{"formula": "pair of neutral Y and Ag atoms in vacuum", "case": "lowest electronic state found, relative to the separate atoms", "xc": "scalar-relativistic CCSD(T)", "remark": "not checked against measurements", "interaction energy (1.6 Å apart) [eV]": 14.99, "interaction energy (1.8 Å apart) [eV]": 6.054, "interaction energy (2 Å apart) [eV]": 1.819, "interaction energy (2.2 Å apart) [eV]": -0.260, "interaction energy (2.4 Å apart) [eV]": -1.269}